crystal, symmetry, case, theory, result
TiSnS₂Se₂, #44, "antimony at the titanium position (Sb_Ti), 1 in every 6 substituted", DFT (r2SCAN), substitution energy 3.3 eV
ordered Zr₀.₅Ti₀.₅N, #99, "molybdenum at the zirconium position (Mo_Zr) (site 4 of 4), 12.5% Mo doping", DFT (r2SCAN), lattice constant a 3.125 angstrom; cell length c 17.65 angstrom; avg. dopant–NN distance (6 neighbors) 2.259 angstrom; relative change in volume per atom -1.420 %
intermetallic Sc₃Pt₂Au, #123, "palladium at the platinum position (Pd_Pt), 1 in every 8 substituted", DFT (r2SCAN), substitution energy 0.7 eV
intermetallic Fe₅Ir, #65, -, DFT (r2SCAN), magnetization M 2.4 μ_B/atom